First-principles data

| Compound | Space group | System | Method | Remark | Result |
|---|---|---|---|---|---|
| α-aluminum(III) oxide | - | Fe_Al defect, charge +1, spin 1, about C1 symmetry, nucleus: O with 3 Al at 1.88 to 2.01 Å and 1 Fe at 1.92 Å, 1.92 Å from the atom with the most spin | DFT-HSE06 | - | isotropic ¹⁷O hyperfine coupling a -0.15 MHz; axial ¹⁷O hyperfine coupling b (A∥ = a + 2b) 3.63 MHz; quadrupole coupling eQVzz/h of ¹⁷O -4.11 MHz; field-gradient asymmetry η 0.84; net spin on the atom (in its Voronoi cell) -0.028 electrons; net p spin on the atom (in its PAW sphere) -0.028 electrons |
| m-hafnium(IV) oxide | - | W_i defect, charge -3, spin 1/2, about C1 symmetry, nucleus: O with 4 Hf at 2.18 to 2.29 Å and 1 W at 2.23 Å, 2.23 Å from the atom with the most spin | DD-PBE0 on HSE06 geometries | this charge is never the stable one | isotropic ¹⁷O hyperfine coupling a -41.7 MHz; axial ¹⁷O hyperfine coupling b (A∥ = a + 2b) -3.61 MHz; quadrupole coupling eQVzz/h of ¹⁷O -1.90 MHz; net spin on the atom (in its Voronoi cell) 0.025 electrons |
| alpha-quartz silicon(IV) oxide | #154 | F_i–H_i pair, charge -1, spin 1/2, about C1 symmetry, nucleus: O with 2 Si at 1.61 Å, 2.31 Å from the atom with the most spin | r2SCAN on HSE06 geometries | this charge is never the stable one; in a test radical the isotropic part was over 25% off the all-electron value | isotropic ¹⁷O hyperfine coupling a -34.4 MHz; axial ¹⁷O hyperfine coupling b (A∥ = a + 2b) -5.10 MHz |
| monoclinic zirconium(IV) oxide | - | Ge_Zr defect, charge -1, spin 1/2, about C1 symmetry, nucleus: O with 3 Zr at 2.10 to 2.20 Å, 2.47 Å from the atom with the most spin | PBEsol on HSE06 geometries | this charge is never the stable one | isotropic ¹⁷O hyperfine coupling a -26.5 MHz; axial ¹⁷O hyperfine coupling b (A∥ = a + 2b) -7.13 MHz; quadrupole coupling eQVzz/h of ¹⁷O -0.91 MHz; net spin on the atom (in its Voronoi cell) 0.058 electrons |